First-principles data

transition-state theory with Eckart tunneling on ωB97M-V//ωB97X-D3(BJ) run on gas-phase reaction Al(CH3)3 + SiH(NH2)3 → AlH(CH3)2 + Si(CH3)(NH2)3, second reactant: a molecular model of a hydride on nitride; surface modeled: silicon nitride (remark: not checked against measurements; the pair has a much lower bound form, so the molecule may stay on the site instead; another of the model's groups binds in the highest saddle, which may lie too low) finished: log10 of the high-pressure-limit rate constant (cm³ molecule⁻¹ s⁻¹) at 100 °C = -22.2, log10 of the high-pressure-limit rate constant (cm³ molecule⁻¹ s⁻¹) at 200 °C = -20.9, log10 of the high-pressure-limit rate constant (cm³ molecule⁻¹ s⁻¹) at 300 °C = -20.1, log10 of the high-pressure-limit rate constant (cm³ molecule⁻¹ s⁻¹) at 400 °C = -19.4
transition-state theory with Eckart tunneling on PW6B95-D3(BJ)//ωB97X-D3(BJ) run on gas-phase reaction Si(CH3)2(N(CH3)2)2 + Si(OH)(CH3)(OSiH3)2 → Si(CH3)(OSiH3)2(OSi(CH3)2(N(CH3)2)) + HN(CH3)2, second reactant: a molecular model of a silanol beside a methyl; surface modeled: a low-k organosilicate (remark: not checked against measurements; part of the path wasn't followed, so the barrier may be higher) finished: log10 of the high-pressure-limit rate constant (cm³ molecule⁻¹ s⁻¹) at 100 °C = -22.0, log10 of the high-pressure-limit rate constant (cm³ molecule⁻¹ s⁻¹) at 200 °C = -21.1, log10 of the high-pressure-limit rate constant (cm³ molecule⁻¹ s⁻¹) at 300 °C = -20.6, log10 of the high-pressure-limit rate constant (cm³ molecule⁻¹ s⁻¹) at 400 °C = -20.1
transition-state theory with Eckart tunneling on r²SCAN-D4//ωB97X-D3(BJ) run on the gas-phase reaction Ru(EtCp)2 + SiH(NH2)3 → RuH(EtCp) + Si(NH2)3(cyclo[C(CH2CH3)CHCHCHCH]), second reactant: a molecular model of a hydride on nitride; surface modeled: silicon nitride (remark: not checked against measurements; in ωB97M-V at 300 °C it's limited by the products' separation, so only an upper bound; another of the model's groups binds in the highest saddle, which may lie too low) finished: log10 of the high-pressure-limit rate constant (cm³ molecule⁻¹ s⁻¹) at 100 °C = -56.7, log10 of the high-pressure-limit rate constant (cm³ molecule⁻¹ s⁻¹) at 200 °C = -46.2, log10 of the high-pressure-limit rate constant (cm³ molecule⁻¹ s⁻¹) at 300 °C = -39.3, log10 of the high-pressure-limit rate constant (cm³ molecule⁻¹ s⁻¹) at 400 °C = -34.5
transition-state theory with Eckart tunneling on ωB97M-V//ωB97X-D3(BJ) run on gas-phase reaction Mo(cyclo[CH2CHCHCHCHCHCH])(CO)2 + B(OH)(OSiH3)2 → MoH(cyclo[CH2CHCHCHCHCHCH])(OB(OSiH3)2)(CO)2, second reactant: a molecular model of boron's hydroxyl; surface modeled: silica (remark: not checked against measurements) finished: log10 of the high-pressure-limit rate constant (cm³ molecule⁻¹ s⁻¹) at 100 °C = -17.0, log10 of the high-pressure-limit rate constant (cm³ molecule⁻¹ s⁻¹) at 200 °C = -16.9, log10 of the high-pressure-limit rate constant (cm³ molecule⁻¹ s⁻¹) at 300 °C = -16.8, log10 of the high-pressure-limit rate constant (cm³ molecule⁻¹ s⁻¹) at 400 °C = -16.7